{"compound": "V₄Co₄SiGe₃", "space_group": "#215", "method": "PBEsol", "remark": "doubtful", "hole effective mass (harmonic mean over directions) [m0]": 1.406}
{"compound": "In₂B₂NAs₃", "space_group": "#38", "method": "r2SCAN", "density ρ [g/cm3]": 5.644, "mean NN distance [Å]": 2.045, "lattice parameter along the a axis [Å]": 2.724, "cell parameter along the b axis [Å]": 7.453, "cell length c [Å]": 14.20, "mean radius of the first coordination shell around the indium site [Å]": 2.498}
{"compound": "PbCd₃SeTe₃", "space_group": "#25", "system": "ε_biax = +1% in the (001) plane", "method": "HSE06", "calculated energy band gap [eV]": 1.69}
{"compound": "intermetallic Au₂CuZn", "space_group": "#123", "method": "r2SCAN", "formation energy [eV atom⁻¹]": -0.15}
{"compound": "Pb₂HgSeTe₂", "space_group": "#139", "method": "PBEsol", "volume per atom [Å3/atom]": 30.5}
{"compound": "magnesium carbide (Mg₂C₃)", "space_group": "#58", "method": "PBEsol", "θ_D^el [K]": 641.7}
{"compound": "cesium lithium yttrium iodide (Cs₂LiYI₆)", "space_group": "#225", "system": "uniaxial strain ∥ [110]: +2%", "method": "r2SCAN", "volume per atom [Å3/atom]": 43.6}
{"compound": "In₂SnSi₃O₁₁", "space_group": "#1", "method": "r²SCAN+D3(BJ)", "formation energy [eV atom⁻¹]": -2.33}
{"compound": "Pr2PdZnO6", "space_group": "R-3", "method": "PBEsol", "formation energy [eV atom⁻¹]": -2.20}
{"compound": "intermetallic Co₃Ni₂Cu₂", "space_group": "#12", "method": "PBEsol", "magnetic moment per atom [μB/atom]": 0.84}
{"compound": "intermetallic FePtPd₃Ir₃", "space_group": "#25", "system": "120° spin spiral", "method": "LDA", "electronic DOS in a window of about ±0.4 eV centered on the Fermi energy [states/eV per atom]": 1.156, "maximum site-projected spin moment [μ_B]": 2.571, "energy relative to the FM-initialized state [meV per Fe atom]": -33.58}
{"compound": "Rb₂SrCaAsP", "space_group": "#6", "system": "uniaxial strain ∥ [100]: +3%", "method": "PBE0", "calculated minimum direct band gap [eV]": 2.547}